Calculated properties

Q: What does PET-OMat-S+D3(BJ) (machine-learned potential) give for ZnHg₃TeSe₃ (space group Cm)?
A: The incompressibility is 46 GPa.

Q: What does LAK give for CSe₂ (space group Pa3̄) (remark: doubtful: it includes the strain energy of another functional's geometry)?
A: The ΔE (vs. Pbcn phase) is -7.70 meV atom⁻¹.

Q: What does PET-OMat-S (machine-learned potential) give for In₂GaSb₃ (space group C2/m)?
A: The mean atomic volume is 27.9 Å³ per atom.

Task: estimate the PBEsol result for SrGe3Te4 (space group Pm).
Answer: incompressibility 35 GPa